With RPBE//rev-vdW-DF2, we obtain for Al(CH$_3$)$_3$F* dissociation into Al(CH$_3$)$_2$F* and CH$_3$* on Mo(111) (remark: no saddle, as the path falls straight to the products) a barrier along the proposed path, relative to the adsorbed reactant of 0.24 eV.